transition-state theory on optB88-vdW//r2SCAN+rVV10 predicts that the reaction Ru(tmm)(CO)3 → Ru(tmm)(CO)2* + CO* (Ru(tmm)(CO)3 = tricarbonyl(trimethylenemethane)ruthenium) at a full inhibitor layer of 3-hexyne (bound by hexyne → C6H9* + H*; 2.6 per nm²), less one molecule per cell, on bare C54-phase TiSi2(001) (1.57 nm² slab cell, gas phase at 10 Pa) (remark: not checked against measurements; other bonds change too; the slab has a lower form; with estimated vibrations) has a log10 of the rate constant of the reverse reaction in s⁻¹ at 250 °C of 9.3.
r2SCAN+rVV10 predicts that SiMe3(NHSiMe3) adsorbed on bare α-quartz SiO2(0001), closed by siloxane bridges (intact molecule, surface coverage 0.70 nm^-2) has a q_ads (Bader, net) of 0.02 e and a change in vacuum level on adsorption of 0.08 eV.
PBEsol ΔSCF on r2SCAN+rVV10 geometries gives an O atom (bonded to C and Al, and to Si of the surface) of intact adsorbed AlMe2(OiPr) on bare Si(100), with buckled dimers (p(2×2)) (coverage 0.85 per nm²) (remark: its lab check passed, but had no case like this; at best metastable, as a reacted form is lower) an O 1s core ionization energy (relative to the vacuum level of the surface with no adsorbate, calibrated using one experimental peak) of 537.61 eV.
r2SCAN on r2SCAN+rVV10 geometries gives the reaction Si-H + NH3 → Si-NH2 + H2 of one molecule with one Si-H bond in amorphous SiN:H network in which H makes up 20% of the atoms (Si44N62H26 cell) (one typical site, r(Si–H) = 1.46 Å, CN of attacked Si = 1 H + 3 N, CN of leaving H = 1 Si) (remark: barely checked against measurements; the glass is a bond-switching model; probably about 0.2 eV too low, to judge by coupled cluster on molecules) an energy of the transition state with respect to the separated reactants (free molecule and glass) of 2.15 eV and a transition-state energy above the molecule's lowest state beside the bond of 2.67 eV.
RPBE//r2SCAN+rVV10 predicts that the reaction O-H* + AlEt3 → O-AlEt2* + C2H6 (first ligand exchange) on hydroxylated α-Al2O3(0001) surface (15.3 bridging OH nm⁻²) (periodic surface cell, 1.37 nm²) (remark: not checked against measurements) has an adsorption energy prior to reaction, negative for binding of 0.02 eV, an E(separated products) − E(separated reactants) of -1.35 eV, a reaction energy at the most stable site found, from separated reactants to separated products of -1.68 eV, a reaction energy from separated reactants to adsorbed products, before desorption of -1.11 eV and a desorption energy of the gas-phase product of -0.25 eV.
r2SCAN-D4//ωB97X-D3(BJ) gives the gas-phase dissociative electron attachment e⁻ + WPhF5 → WPhF4⁻ + F (remark: not checked against measurements) a thermochemical onset at 0 K of 2.50 eV.
scalar-relativistic r2SCAN gives an isolated pair of neutral Ni and Pd atoms (lowest electronic state found, the interaction energy over the bare nuclei's repulsion) (remark: not checked against measurements) a screening function φ(0.3 Å) of 0.132, a screening function φ(0.35 Å) of 0.104, a screening function φ(0.4 Å) of 0.0821, a screening function φ(0.45 Å) of 0.0662, a screening function φ(0.5 Å) of 0.0539 and a screening function φ(0.6 Å) of 0.0338.
PBE0-D3(BJ)/SMD//B3LYP-D4 gives Si–O scission in SiH3-OH by H3PO4(aq) (3 additional explicit water molecules, 1 M etchant, associative mechanism) (remark: this method missed its lab check; no saddle was found, so a constrained structure stands in for it) a free energy of the second transition state (Si–O bond breaking) relative to the isolated reactants at 25 °C of 31.0 kJ mol⁻¹.
DFT-r2SCAN predicts that an In atom (bonded to 6 O; 2.79 Å from the defect) at interstitial H (charge +1; as a hydroxyl; nearest metals Zn at 2.5 Å, Ga at 2.7 Å, In at 2.8 Å, Zn at 2.9 Å and Zn at 3.0 Å) in amorphous InGaZnO4 with a low mass density of 5.53 g cm⁻³ (remark: such values missed their lab check, which had only other elements; a learned potential made the glass) has a C_Q(¹¹⁵In) of -239 MHz and a η (EFG) of 0.72.
DFT-HSE06 gives the point defect V_O in ferroelectric orthorhombic hafnia (charge -1, spin 1/2, on the O site with 4 Hf at a mean 2.18 Å, about C1 symmetry, nucleus: Hf with 6 O at 2.05 to 2.23 Å, 3.22 Å from the atom with the most spin) (remark: hardly checked against measurements for such a metal; the electron may be partly the host's own; the orbital term is left out, and may be large; the isotropic part lacks core polarization) a Hf-177 isotropic HFCC of 4.46 MHz and a dipolar ¹⁷⁷Hf hyperfine coupling constant T (A∥ = a_iso + 2T) of 5.82 MHz.
TASK on r2SCAN geometries predicts that cubic In2O3 (Ia-3) doped with 1.9×10²¹ cm⁻³ Y (6.25% of the In sites) (r2SCAN cell dimensions of the dopant-free crystal, periodic neutral dopants on 6-coordinate sites with O ligands, local point group 2, spin-orbit effects excluded) (remark: not checked against measurements; another form is close in energy, and other methods may prefer it) has a VBM shift upon doping, with host-core alignment of -0.036 eV, a spectral weight retained by the valence band edge of 95 %, an Y-projected weight of the valence-band edge of 0.3 %, a doping-induced conduction band edge shift (aligned at the host cores) of 0.209 eV, an unfolded spectral weight of the conduction band minimum of 93 % and an Y character of the CBM of 1.3 %.
ωB97M-V//ωB97X-D3(BJ) gives gaseous Si(NMe2)2(OMe) (name: bis(dimethylamido)(methoxo)silicon) a Si 3p AO contribution to the excess-electron MO (optimized anion) of 44 %, a Si 3s AO contribution to the excess-electron MO (optimized anion) of 24 %, a N 2p AO contribution to the excess-electron MO (optimized anion) of 11 %, an O 2p AO contribution to the excess-electron MO (optimized anion) of 7 %, a C 2p AO contribution to the excess-electron MO (optimized anion) of 5 % and an excess-electron orbital RMS radius (optimised anion) of 1.9 angstrom.
LDA on rescaled PBEsol geometries predicts that a step running parallel to [011] on Al-terminated (100) terraces of cubic nickel monoaluminide [No. 221] (most stable PBEsol step-edge termination at mid-range chemical potentials (least coordinated atom: Al, CN 7), Al-deficient by 1 per step repeat unit referenced to crystal plus terraces, without reconstruction, 1 layer high, derived from the (5 -1 1) vicinal face with 10.1 Å terraces) (remark: such dipoles came out smaller than the few measured ones) has a step-edge dipole p_step per unit cell along the step (positive if the work function drops) of -0.176 D.
rev-vdW-DF2 gives Ag in place of one Al atom in the top plane of the Al-terminated θ-CuAl2(001) surface (remark: this method missed its lab check on pure metals) an energy to replace one aluminum atom with silver using the elemental solids as reservoirs of 0.18 eV and an energy change on moving the impurity to this site from an equivalent site 4.7 Å below the surface of -0.21 eV.
r2SCAN+rVV10//rev-vdW-DF2 gives PdH [Fm-3m] (remark: not checked against measurements; counts from a falsely ferromagnetic state of an element; has imaginary modes) a heat of formation of -0.1 eV/atom.
DD-r2SCAN gives a B_Al-C_N pair in aluminum nitride (most stable configuration of each charge state) (remark: not checked against measurements) a V_rel (q = 0) of -6.2 Å^3, a dE_f/dε for biaxial strain in the (001) plane, tension positive, q = 0 of 83 meV/%, a rate of change of the formation energy with uniaxial-stress tensile strain along [100], q = 0, lowest value over orientations of 24 meV/% and a strain sensitivity of the defect formation energy under [100] uniaxial tensile stress, signed maximum over orientations (q = 0) of 35 meV/%.
transition-state theory on rev-vdW-DF2//r2SCAN+rVV10 gives H2 adsorbed on amorphous MoO3 with 4.1 OH per nm² (a model of molybdenum's native oxide), carrying the product of Mo(CO)6 → Mo(CO)5* + CO (1.46 nm² slab cell, gas phase at 10 Pa) (remark: not checked against measurements; one patch of a glass that a learned potential made; the precursor's own reaction is doubtful) a log10(θ) at adsorption-desorption equilibrium for the intact molecule, 250 °C, reactions ignored of -7.9.
DD-r2SCAN gives W on Hf's site in HfZrO4 [Pc] (net spin 1 μB at charge +1 and 2 μB at charge 0) (remark: the host also self-traps holes; such values missed their lab check) a vertical PL energy, valence band hole captured by the defect at q = 0 of 2.72 eV and an E_opt (vertical), hole photoionization to the valence band from charge +1 of 4.67 eV.
ωB97X-D3(BJ) predicts that gaseous AlOF2⁻ (singlet, anion of: difluorooxoaluminium) has a harmonic wave number ν̃ of vibration 1 of 6 in order of increasing energy of 277 1/cm, a harmonic wave number ν̃ of vibration 2 of 6 in order of increasing energy of 278 1/cm, a harmonic wave number ν̃ of vibration 3 of 6 in order of increasing energy of 325 1/cm, a harmonic wave number ν̃ of vibration 4 of 6 in order of increasing energy of 650 1/cm, a harmonic wave number ν̃ of vibration 5 of 6 in order of increasing energy of 756 1/cm and a harmonic wave number ν̃ of vibration 6 of 6 in order of increasing energy of 1055 1/cm.
DD-RSH-CAM gives the point defect As_N in h-boron nitride (remark: a charge may not be stable) a (+/2+) defect level above the top of the valence band of 0.03 eV and a (+/2+) defect level below the bottom of the conduction band of 6.70 eV.
DFT-r2SCAN gives an O atom (bonded to 2 Ga and 1 Zn at 1.85 to 2.00 Å) in amorphous oxide with a metal composition of In:Ga:Zn = 1:2:1 (no defects, quench #2) (remark: such values missed their lab check; a learned potential made the glass) a NQCC C_Q for ¹⁷O of 6.25 MHz and a η (EFG) of 0.48.
ωB97X-D3(BJ) gives gaseous Co(SiCl3)(CO)⁺ (doublet, rearranged, cation of: carbonyl(trichlorosilyl)cobalt) a Hirshfeld atomic charge of Co of 0.31 e and a spin population (Hirshfeld) of the cobalt atom of 1.29.
harmonic transition-state theory on rev-vdW-DF2 predicts that dissociation of adsorbed Ru(cyclo[CH2CHCHCHCHCH])(C6H6) into Ru(C6H6)* and cyclo[CH2CHCHCHCHCH]* on Ru(0001) (remark: this method missed its lab check on barriers; the barrier may be far too high, as the path may not begin at the reactant's lowest pose) has a log10(kf/s⁻¹) at 200 °C of 3.5, a log10(kf/s⁻¹) at 300 °C of 5.4, a log10(kf/s⁻¹) at 400 °C of 6.8 and a 300 °C reverse rate constant per site at unit coverages, log10(k/s⁻¹) of 0.6.
DD-RSH-CAM gives the point defect F_i in indium(III) phosphide a minimum F–P interatomic distance in charge state +1 of 1.67 angstrom and a minimum F–In interatomic distance in charge state -1 of 2.39 angstrom.
r2SCAN + T-matrix and Boltzmann transport gives the point defect H_P in gallium(III) phosphide (charge state +2, off-center H, free-carrier scattering neglected, defect concentration 1×10²⁰ cm⁻³) (remark: this method missed its lab check on dopants that give free carriers; the defect's scattering is probably a little low; rough, as an atom is too loosely held to be harmonic) a suppression of the phonon thermal conductivity at 300 K of 77 % and an increase in thermal resistivity at 300 K of 32 m K/kW.
optB88-vdW//rev-vdW-DF2 gives the loss of one H atom from adsorbed BH3 to the Mo(110) surface, leaving BH2* and H*, at a (CH3)3CN precoverage of 2.9 per nm² (cell cross-section 1.75 nm^2) (remark: the same calculation in rev-vdW-DF2 missed its lab check on clean surfaces' barriers; the barrier may be too high, as the path starts above the reactants' lowest state; any barrier to entering the layer is left out) an ETS relative to the gas-phase reactant of -2.28 eV.
LAK on r2SCAN geometries gives cubic SiC (3C, F-43m) with 3.12% of the carbon atoms replaced by antimony (1.5×10²¹ cm⁻³) (periodically repeated neutral dopants, lattice constants fixed at the undoped r2SCAN values, no SOC) (remark: not checked against measurements) an EF − EC (rigid-band approximation, undoped host at the same electron concentration) of 0.627 eV and a rigid-band density of states at the Fermi level of the undoped host at the same electron concentration of 4e+21 per eV per cm³.
DFT-r2SCAN gives F_i in a supercell of a-Al2O3 between TaN(001) electrode slabs with an added 4.8 O per nm² (2.0 Å from the outermost atomic plane of the electrode at interface 1, 8.0×10¹³ cm⁻²) (remark: one site in one model) a change in the electrode's Bader electron count caused by the defect of -0.65, a F–Al bond length, the shortest bond of the F atom of 1.71 angstrom and a Bader effective charge of the F atom (negative = electrons gained) of -0.87 e.
RPBE on r2SCAN geometries predicts that cobalt diffusion via vacancies in tetragonal TaTiN2 [No. 141] (alloy with ordered site occupancy, diffusing atom at a N lattice site, forming a pair with a missing N atom) (remark: the same calculation in r2SCAN missed its lab check; diffusion in real samples may be far faster) has an equilibrium-vacancy diffusion activation energy with the chemical potential set by N2 of 3.43 eV.
r2SCAN + T-matrix and Boltzmann transport predicts that the point defect In_Ga in monoclinic gallium(III) oxide (octahedral Ga site, neutral charge state, defect concentration 1 × 10²⁰ cm⁻³) (remark: this method missed its lab check; the longest shear waves are probably too slow) has an average inverse relaxation time for phonon-defect scattering at 1 THz (force-constant change ΔK only) of 0.064 ns⁻¹.
LAK ΔSCF on r2SCAN geometries predicts that an O atom (of a hydroxyl; neighbours Ga at 1.89 Å (which has 4 O), In at 2.30 Å (6 O), In at 2.46 Å (5 O); H at 0.980 Å; 0.98 Å from the defect) at interstitial H (charge -1; as a hydroxyl; nearest metals Ga at 2.4 Å, In at 2.6 Å, In at 2.7 Å, Ga at 2.8 Å and Ga at 2.9 Å) in a-In-Ga-O (cation ratio In:Ga = 1:1) (remark: a learned potential made the glass; the structure isn't a minimum in HSE06; metals trap two of the electrons, and in HSE06 such forms are almost never as stable as charge +1; includes a lasting rearrangement of the glass; without the cell's charged background, about 0.2 eV higher per unit of positive charge) has a ΔBE(O 1s) relative to the O mean in the defect-free film of 2.34 eV.
rev-vdW-DF2 predicts that Ag on Pt's site in free-standing monolayer 1T-PtS2 (remark: such values missed their lab check) has a (2-/-) defect level above the top of the valence band of 2.45 eV, a (2-/-) defect level below the bottom of the conduction band of -0.69 eV and a position of the -1/-2 defect transition level relative to E_vac of -4.11 eV.